We ran MACE-MPA-0 (machine-learned potential) on Zr$_2$Ta$_2$CoIrSi$_4$ (C222, No. 21) (remark: doubtful: the cell and its end members may not have kept one structure) and found that its mixing energy relative to ZrTaCoSi$_2$ and ZrTaIrSi$_2$ in the I-4m2 structure is 0.704 meV/atom.